formula  space group  case  method  remark  result
ZrIrNiSn  R3m  -2.4% [11-20] uniaxial strain  PBEsol  -  a 4.594 angstrom; c lattice constant 11.03 angstrom; crystal density 11.71 g/cm^3; average nearest-neighbor distance 2.663 angstrom; largest Zr–ligand distance in the first coordination shell 3.285 angstrom; mean transverse strain ε_trans 1.341 %
C9H3Cl2NO2S  C2/c  P = 1.5 GPa  r2SCAN+D4  -  me* 3.12 m_e
CoNiAl4O8  F-43m  -  HSE06  not the ground state  maximum spin magnetic moment on a single atom 2.688 μ_B
Bi8O8Te3S  P4/mmm  [110]–[001] shear strain: +4.5%  PET-OMat-S (machine-learned potential)  -  E(ε) − E(0) 0.650 meV per atom; shear component of the stress tensor 0.409 GPa